First-principles data

formula, space group, system, functional, result
ordered W0.25Mo0.75, Pmma, +1.2% uniaxial strain along [001], DFT (PBEsol), longest distance from W to its first shell of neighbours 2.741 Å; mean transverse strain -0.362 %
WPdSi, Pnma, +2% biaxial strain in the (001) plane, DFT (PBE), longest distance from W to its first shell of neighbours 3.241 Å; strain normal to the (001) plane -1.930 %